First-principles data

the gas-phase reaction BMe2(NEt2) → BMe2 + NEt2 was studied in a collision-limit estimate on ωB97M-V//PBE0-D3(BJ) (remark: not checked against measurements), where its log10 of an upper bound on the high-pressure rate constant in s⁻¹ (200 °C) equals -36.6, its log10 of an upper bound on the high-pressure rate constant in s⁻¹ (300 °C) equals -26.7 and its log10 of an upper bound on the high-pressure rate constant in s⁻¹ (400 °C) equals -19.7.
the gas-phase reaction ZrCl3(OEt) → ZrCl2(OEt) + Cl was studied in a collision-limit estimate on r²SCAN-D4//PBE0-D3(BJ) (remark: not checked against measurements), where its log10 of an upper bound on the high-pressure rate constant in s⁻¹ (200 °C) equals -36.4, its log10 of an upper bound on the high-pressure rate constant in s⁻¹ (300 °C) equals -26.9 and its log10 of an upper bound on the high-pressure rate constant in s⁻¹ (400 °C) equals -20.3.